Computed values

Ba2BN2Br (space group R-3m), on the lattice of Ba2BN2Cl
functional: DFT-LDA
calculated direct gap Eg,dir: 3.180 eV

Mg3Sc2 (space group R-3m)
functional: TM
density of states within about 0.2 eV of the Fermi energy: 1.106 states/eV per atom

rhombohedral ScGeSe3 (space group R-3)
functional: DFT-LDA
highest Gamma-point phonon wavenumber of the calculated cell: 323.0 cm^-1

Sc4InAl (space group P-6m2)
functional: DFT (PBEsol)
average volume per atom: 21.5 A^3/atom

cubic AlVO4 (space group F-43m)
functional: DFT (PBEsol)
ν_VRH: 0.393
polycrystalline longitudinal sound velocity: 8.287 km s⁻¹
polycrystalline shear wave velocity: 3.481 km s⁻¹
θD from the mean sound velocity: 423.5 K

AcTlSe2 (space group R-3m)
functional: HSE06 hybrid DFT
calculated band-gap energy: 2.45 eV

tetragonal Zr2AuAs4 (space group P-4m2)
functional: DFT (PBEsol)
formation enthalpy: -0.73 eV/atom

tetragonal CdGa2SnAs4 (space group I-42m)
functional: vdW-DF3-opt2
formation enthalpy: -0.21 eV/atom

Ba2SrCu3O6 (space group C2/m), +1.6% biaxial strain in the (100) plane
functional: HSE06 hybrid DFT
calculated band-gap energy: 0.00 eV

hexagonal AuCuGa2O4 (space group P-6m2), at 4 GPa
functional: r2SCAN meta-GGA
softest optical mode frequency at q = 0 (negative if unstable): 47.50 cm^-1

gamma-CsPbI3, -2.4% uniaxial strain along [100], other dimensions held
functional: DFT (PBEsol)
softest optical mode frequency at q = 0 (negative if unstable): 17.83 cm^-1

trigonal HgPd2Cu3 (space group P-3m1)
functional: vdW-DF-cx
remark: doubtful: it includes the strain energy of another functional's geometry
PdCu–HgCu mixing energy (Pm-3m endmembers as reference): -43.77 meV per atom

tetragonal Cs2PbCl4Br2 (space group I4/mmm), on the lattice of Cs2GeCl4Br2
functional: r2SCAN meta-GGA
softest optical mode frequency at q = 0 (negative if unstable): 39.69 cm^-1

orthorhombic ScNi4In (space group Cmmm)
functional: HSE12s
density of states within about 0.4 eV of the Fermi energy: 0.495 states/eV per atom

Li2Ga2SeTe3 (space group C2)
functional: revPBE0+SOC
average volume per atom: 28.9 A^3/atom

MnRuRhGe (space group F-43m)
functional: vdW-DF2
remark: without LO-TO splitting
highest-frequency Γ mode without LO–TO splitting: 206 cm^-1

RuCu4Al5 (space group P4/m)
functional: r2SCAN meta-GGA
formation enthalpy: -0.38 eV/atom

rhombohedral InGa5B2Sb8 (space group R3m), -1% uniaxial strain along [11-20]
functional: r2SCAN meta-GGA
strain energy per atom: 0.779 meV per atom
tension-positive uniaxial stress: -0.935 GPa

CrB3 (space group R-3m), on the lattice of ReB3
functional: SG4
remark: doubtful: the average over energy may be far from the value at the Fermi level itself, and can even change the other way
density of states within about 0.2 eV of the Fermi energy: 0.394 states/eV per atom

orthorhombic Ta3VNb2Ru2 (space group Fmmm)
functional: r2SCAN meta-GGA
mean separation ⟨d⟩ between vanadium and its 8 closest neighbors: 2.757 Å

trigonal Cd4Se3Te (space group P3m1)
functional: SCAN
calculated direct gap Eg,dir: 0.403 eV

B1 TaC, -1.6% biaxial strain in the (110) plane
functional: HSE06 hybrid DFT
density of states within about 0.2 eV of the Fermi energy: 0.246 states/eV per atom
average electron speed at the Fermi level: 11.99 10⁵ m/s
⟨σ∥⟩ (tension positive): -12.32 GPa

tetragonal Sn2PbSi5 (space group P-42m)
functional: TM
average volume per atom: 25.3 A^3/atom

hexagonal Hf6PtAl2 (space group P-62m)
functional: rVV10
density of states within about 0.2 eV of the Fermi energy: 0.830 states/eV per atom

orthorhombic PbSO (space group P21212)
functional: GAM
remark: doubtful: it includes the strain energy of another functional's geometry
formation enthalpy: -0.39 eV/atom

trigonal VMoN (space group P31m), on the lattice of TiMoN
functional: DFT-LDA
density of states within about 0.2 eV of the Fermi energy: 0.858 states/eV per atom

Al2BAs3 (space group P3m1), +2% biaxial strain in the (0001) plane
functional: r2SCAN meta-GGA
cell parameter a: 3.890 Å
cell length c: 9.401 Å
ρ_calc: 3.903 g/cc
average nearest-neighbor distance: 2.289 Å
minimum first-shell distance around As: 2.077 Å
maximum first-shell As–neighbour separation r_max: 2.460 Å

monoclinic Cu4AlGaS6 (space group Cm)
functional: HSE06 hybrid DFT
average volume per atom: 18.5 A^3/atom

orthorhombic AgCd2GaO4 (space group Pmn21)
functional: MACE-MPA-0 (machine-learned potential)
G_VRH: 20.74 GPa
polycrystalline Young's modulus (Hill): 57.67 GPa
ν_VRH: 0.390
polycrystalline longitudinal sound velocity: 4.312 km s⁻¹
polycrystalline shear wave velocity: 1.830 km s⁻¹
θD from the mean sound velocity: 246.3 K

rhombohedral Cd2Pb2SnS5 (space group R3m), on the lattice of Mg2Pb2SnS5
functional: DFT (PBEsol)
average nearest-neighbor distance: 2.763 Å
average of the 6 shortest interatomic distances from the Cd site: 2.699 Å

Sc6BiAs2Se3 (space group C2/m)
functional: HISS+SOC
density of states within about 0.4 eV of the Fermi energy: 0.340 states/eV per atom

zinc-blende SiGe, +1.2% uniaxial strain along [001]
functional: Tersoff (force field)
average volume per atom: 21.4 A^3/atom